First-principles data

[PBEsol on rescaled r²SCAN geometries] MoN (Pnma), interstitial B, another low site, B next to 3 N, 1.65 Å from the nearest ideal N site (remark: not checked against measurements): relative energy (above r2SCAN's most stable site, which has B next to 1 N, host N displaced off the lattice sites; without zero-point energy) = -0.32 eV